Cu2InGaS4 (I-4), interstitial H, in the growth that favours it most / r2SCAN with HSE06 band edges / formation energy at the VBM for charge state +1: 0.86 eV / formation energy at the VBM for charge state 0: 2.30 eV / formation energy at the VBM for charge state -1: 3.35 eV
Ta2MoTe6 (C2/m) / r2SCAN+rVV10 / work function of the layer: 4.84 eV / vertical distance between the top and bottom atoms of a layer: 3.98 angstrom / centre-to-centre layer separation in the crystal: 7.03 angstrom / closest atomic contact between neighboring layers: 3.81 angstrom
IrF5 (C2/c), (100) surface, ending in F over F and IrF, from the bulk band edges / r2SCAN+rVV10 / VBM depth below vacuum: 8.67 eV
α-Si3N4, In incorporated on the Si sublattice (In_Si), on the 6c site with fractional coordinates (0.08, 0.51, 0) / HSE06 (remark: further charges may be stable) / (1+/1-) defect level above the top of the valence band: 0.69 eV / (1+/1-) defect level below the bottom of the conduction band: 5.45 eV
CaP4O11 (Cmce), H at an interstitial site (H_i), in the growth environment that most promotes this defect / r2SCAN with HSE06 band edges / E_form (EF at midgap): 1.47 eV
(1 1 0)-oriented Heusler Cu2ZrIn surface, Cu2ZrIn termination above Cu2ZrIn / r2SCAN / surface energy γ: 1.58 J/m2
hafnon (HfSiO4), La-B pair (La_Hf–B_Si) / HSE06 / (0/1-) defect level above the top of the valence band: 1.62 eV / (0/1-) defect level below the bottom of the conduction band: 5.62 eV / (1-/2-) defect level above the top of the valence band: 1.84 eV / (1-/2-) defect level below the bottom of the conduction band: 5.40 eV
(1 1 0)-oriented wurtzite-derived ZnSiN2 surface, ZnN termination above Zn, from the bulk band edges / HSE06 / electron affinity χ: 2.43 eV
D03 Ta3W (Fm-3m), (110) surface, ending in Ta3W over Ta3W / r2SCAN / surface energy γ: 2.79 J/m2
(10-12)-oriented BiHfSbO6 surface (P-31c), 2 O termination above O / r2SCAN / isotropic surface stress f (tensile positive): 0.2 N/m
monoclinic ZrO2, He diffusing interstitially, neutral charge state / HSE06 (remark: this method missed its lab check) / barrier height for (1 0 0) in-plane migration: 1.55 eV
TbRhIn5 (P4/mmm), (001) surface, ending in 2 In over Rh / r2SCAN / work function: 4.10 eV
(1 1 0)-oriented Sc3AlO surface (Pm-3m), a half layer of Sc termination above ScAlO / r2SCAN / Sc surface-atom displacement along the outward normal, referenced to the slab center: -0.24 angstrom
Cd2(SO4)(OH)2 (C2/c), vanadium incorporated on the Cd sublattice / r2SCAN with HSE06 band edges / zero-phonon line for electron capture in charge state +2: 3.33 eV / relaxation energy for electron capture in charge state +2: 1.22 eV / mean phonon energy of the q → q − 1 electron-capture transition with q = +2: 101 meV / classical barrier height Eb for radiationless electron capture at defect charge +2: 0.91 eV / peak photon energy emitted if electron capture by the +2 charge state is radiative: 2.11 eV / emission FWHM at 300 K for electron capture in charge state +2: 0.84 eV
MgPd5P (P4/mmm), dilute F incorporated on the P sublattice (F_P) / r2SCAN / solution energy at the solubility limit: 4.53 eV / volume difference relative to the pure host: 0.2 Å³ per solute atom
(0 0 1)-oriented BiS2 surface (C2/m), S termination above Bi, S and S, from the bulk band edges / r2SCAN+rVV10 / electron affinity χ: 3.94 eV